Q: What does r²SCAN give for an O atom (bonded to 2 Ga and 1 Zn; 2.74 Å from the defect) at interstitial H (charge -1; as H on metal; nearest metals Zn at 1.7 Å, Zn at 1.8 Å, Zn at 2.9 Å, In at 3.0 Å and Ga at 3.6 Å) in low-density a-InGaZnO₄ model with ρ = 5.24 g·cm⁻³ (remark: such values missed their lab check; a learned potential made the glass; usually not the lowest form at this charge; includes a lasting rearrangement of the glass)?
A: The ¹⁷O C_Q is 5.77 MHz and the EFG asymmetry parameter η is 0.75.

Task: estimate the PBEsol at r2SCAN's lattice result for the Hᵢ–S_Si pair in diamond cubic elemental silicon [Fd-3m] (charge +1, C3v symmetry, local vibrational mode: the 2nd highest of 2, a bend or wag of H across its bond to Si, 2-fold degenerate).
Answer: harmonic frequency calculated in the 64-atom host supercell with one k-point 755 1/cm